DFT results

Formula & Symmetry & System & Functional & Remark & Result \\
\hline
Al$_{2}$GeNiO$_{6}$ & R3, rhombohedral & - & r2SCAN+U & - & computed E$_{g}$^dir 4.32 eV \\
Al$_{2}$BaIr$_{2}$O$_{7}$ & P6$_{3}$/m, hexagonal & - & the study of doping limits (r2SCAN, against HSE06's band edges) & - & p-type pinning energy relative to the VBM -1.29 eV; n-type dopability limit below the conduction-band minimum (CBM) 2.27 eV \\
Ca$_{5}$HfMgO$_{8}$ & Immm, orthorhombic & - & HSE06 hybrid DFT & - & computed VBM–CBM gap 5.80 eV \\
Bi3SbS6 & Pc & - & r2SCAN+rVV10 & - & volume 25.0 Å3/atom \\
Ca$_{2}$Li$_{2}$Sn$_{2}$Te$_{5}$ & P$\bar{3}$m1, trigonal & - & DD-RSH-CAM with spin-orbit coupling & - & computed DD-RSH-CAM E$_{g}$(min. direct) − E$_{g}$(fundamental) 0.00 eV \\
Ir$_{2}$Mo$_{3}$O$_{12}$ & P2$_{1}$3, cubic & - & r2SCAN+U & - & computed E$_{g}$^dir 1.70 eV \\
Ge$_{13}$Rh$_{4}$Tm$_{3}$(210) & Pm$\bar{3}$n, cubic & - & r2SCAN meta-GGA & - & surface energy 1.04 J/m2 \\
Ba$_{5}$Nb$_{3}$Sc$_{2}$Te$_{5}$ & I4/mmm, tetragonal & - & GGA-PBEsol & - & shear modulus G 19 GPa; elastic modulus 50 GPa \\
PtTeO3 & P21/m & - & vdW-DF-cx & - & computed VBM–CBM gap 1.08 eV \\
Cd$_{3}$GeS$_{6}$Sr & Cc, monoclinic & - & r2SCAN meta-GGA & - & shear modulus G 14 GPa; elastic modulus 37 GPa \\
B$_{2}$HfNiO$_{6}$ & C2/c, monoclinic & neutral oxygen-site vacancy & r2SCAN+U & - & change in net spin moment caused by a single vacancy 0.00 μ_B \\
CaCl$_{6}$Cs$_{2}$Zn & Fm$\bar{3}$m, cubic & - & DD-RSH-CAM with spin-orbit coupling & - & computed DD-RSH-CAM E$_{g}$(min. direct) − E$_{g}$(fundamental) 0.00 eV \\
F$_{3}$GaIn$_{5}$O$_{9}$Tl & P1, triclinic & - & G0W0 with the Wannier-Mott model (from r2SCAN) & with the binding by the Wannier-Mott model & computed optical bandgap at the G0W0/BSE level 2.62 eV; lowest direct exciton energy (G0W0+BSE) 2.68 eV \\
Al$_{8}$Cr$_{3}$Te$_{16}$(0001) & P$\bar{3}$m1, trigonal & - & r2SCAN+rVV10 & - & surface energy 0.12 J/m2 \\
MoNaO$_{2}$ & R$\bar{3}$m, rhombohedral & - & r2SCAN meta-GGA & - & D$_{calc}$ 5.97 g/cm^3; E$_{coh}$ 4.92 eV per atom; N(E$_{F}$) 0.109 per eV per atom \\
O$_{47}$RhZr$_{24}$ & P1, triclinic & - & GGA-PBEsol & - & magnetization M 0.01 Bohr magnetons per atom \\
N$_{3}$NaTh$_{2}$ & P6$_{3}$/mmc, hexagonal & - & r2SCAN meta-GGA & - & incompressibility 92 GPa \\
Lu$_{2}$O$_{5}$Zr & Cmcm, orthorhombic & - & r2SCAN meta-GGA & - & optical permittivity ε$_{opt}$ 3.71; min ω$_{opt}$(Γ) 83 cm^-1; highest optical phonon frequency for q → 0 including the nonanalytic term 775 cm^-1 \\
Au$_{3}$Ba$_{10}$I$_{17}$ & P2$_{1}$/m, monoclinic & - & r2SCAN+rVV10 & with spin-orbit coupling & E$_{hull}$ (compound itself excluded from the hull) 43 meV/atom \\
Ba$_{4}$O$_{11}$Sc$_{2}$Zr$_{2}$ & P4/mmm, tetragonal & - & r2SCAN meta-GGA & - & shear modulus G 77 GPa; elastic modulus 194 GPa \\
PrNi2Sb2 & P4/nmm & (103) surface, no spin & r2SCAN meta-GGA & - & surface energy 0.92 J/m2 \\
ordered Li$_{2}$Cd$_{0.5}$Zn$_{0.5}$In$_{2}$Se$_{2}$S$_{3}$ & P2$_{1}$/m, monoclinic & - & HSE06 hybrid DFT & - & computed VBM–CBM gap 2.41 eV \\
ordered BeSn$_{0.5}$Si$_{0.5}$P$_{2}$ & Pmn2$_{1}$, orthorhombic & - & r2SCAN+rVV10 & - & incompressibility 91 GPa \\
Sr2Pt2In & C2/c & (101) surface & r2SCAN+rVV10 & - & surface energy 0.94 J/m2 \\